{"compound": "tetragonal intermetallic BaPtPb3", "space_group": "No. 107", "method": "HSE06", "computed band gap [eV]": 0.0}
{"compound": "orthorhombic Al5N3O3", "space_group": "No. 25", "method": "GW (G₀W₀@r²SCAN)", "computed band gap [eV]": 5.7}
{"compound": "tetragonal BaRu2SiP", "space_group": "No. 107", "method": "LDA", "computed band gap [eV]": 0.0}
{"compound": "NiCu2Al4", "space_group": "Cmmm", "method": "HSE06", "computed band gap [eV]": 0.0}
{"compound": "B2 NiMn", "space_group": "Pm-3m", "system": "-2% uniaxial strain along [001]", "method": "HSE06", "computed band gap [eV]": 0.0, "observed": "unstrained NiMn (L1_0, P4/mmm): band gap = 0 eV (a metal, no gap)"}
{"compound": "monoclinic C6HBr2N3O6", "space_group": "No. 5", "system": "1.5 GPa", "method": "rVV10", "computed band gap [eV]": 2.1}
{"compound": "tetragonal copper cobalt titanium selenide (Cu2CoTiSe4)", "space_group": "No. 121", "method": "vdW-DF-cx", "computed band gap [eV]": 0.0}
{"compound": "monoclinic HfSSe", "space_group": "No. 12", "method": "r²SCAN+D3(BJ)", "computed band gap [eV]": 1.0}
{"compound": "rhombohedral intermetallic Zr2IrRu3", "space_group": "No. 166", "system": "+0.75% isotropic strain within the (0001) plane", "method": "r2SCAN", "computed band gap [eV]": 0.0}
{"compound": "tetragonal Li2SrGeSe4", "space_group": "No. 121", "system": "1.5 GPa", "method": "SCAN", "computed band gap [eV]": 1.6}
{"compound": "monoclinic iron nickel palladium telluride (Fe2NiPdTe8)", "space_group": "No. 12", "system": "lattice parameters set to Fe2PdPtTe8 values", "method": "r2SCAN", "computed band gap [eV]": 0.0}
{"compound": "cubic barium chromium niobium oxide (Ba2CrNbO6)", "space_group": "No. 225", "system": "+1.6% axial strain along [111] at fixed cross-section", "method": "HSE06", "remark": "not the ground state", "computed band gap [eV]": 3.3}